Neutral Ge_Cr in V₆CrGe (space group No. 200) (32-atom cell) was studied in HSE06, where its electronic density of states near the Fermi level (within about 0.4 eV) equals 0.663 states/eV per atom.